DFT results

HSE06 ΔSCF on r2SCAN+rVV10 geometries run on bare AlN (10-10) substrate, N atom (in C10H24N3W; bonded to C and W, and to Al of the surface) of reacted W(NtBu)2(NMe2)2 (split into C10H24N3W (on Al and N) and C2H6N (on Al)), surface coverage 0.59 nm⁻² (remark: not checked against measurements; other products may be lower) finished: core-level N 1s binding-energy shift (relative to N bonded to C and W in gaseous W(NtBu)2(NMe2)2) = 0.48 eV
r2SCAN ΔSCF on r2SCAN+rVV10 geometries run on α-cristobalite SiO2(101) with 4.9 single silanols per nm², N atom (in a molecule with no bond to the surface; bonded to 3 C; accepting an H bond from O; one of 2 alike) of intact adsorbed tetramethylethylenediamine, coverage 0.61 per nm² (remark: not checked against measurements) finished: core-level N 1s binding-energy shift (relative to N bonded to 3 C in gaseous tmeda) = 1.25 eV, initial-state part of the N 1s shift (relative to N bonded to 3 C in gaseous tmeda) = 1.95 eV, final-state (screening) part of the N 1s shift (relative to N bonded to 3 C in gaseous tmeda) = -0.70 eV
HSE06 ΔSCF on r2SCAN+rVV10 geometries run on amorphous Si3N4 (NH2: 4.3 nm⁻², NH: 4.3 nm⁻²), N atom (in a molecule with no bond to the surface; bonded to 2 H and C; accepting an H bond from N, donating 2 H bonds to N) of intact adsorbed aniline, surface coverage 0.86 nm⁻² (remark: not checked against measurements; one small patch, and a learned potential made the glass; the surface is metastable, as it has a lower form) finished: ΔBE(N 1s) vs. N bonded to 2 H and C in C6H5NH2(g) = -2.43 eV
PBEsol ΔSCF on r2SCAN+rVV10 geometries run on Ru(0001), with a quarter layer of O in hcp hollows (2×2), N atom (bonded to 2 C and Mo, and to Ru of the surface; one of 2 alike) of intact adsorbed Mo(NtBu)2(NMe2)2, coverage 0.57 per nm² (remark: not checked against measurements) finished: core-level N 1s binding-energy shift (relative to N bonded to 2 C and Mo in gaseous Mo(NtBu)2(NMe2)2, after adding the adsorbate-free surface's work function) = 0.28 eV